Computed values

hybrid DFT (HSE06) run on B5P2AsSb2 [Imm2] finished: calculated band gap E_g = 1.17 eV